Simulation summary

1. Au2PbS3 (Cc, no. 9), uniaxial [010] strain of +1%, laterally clamped: DFT (PBE) m_h* (harmonic average over directions) 0.371 m_0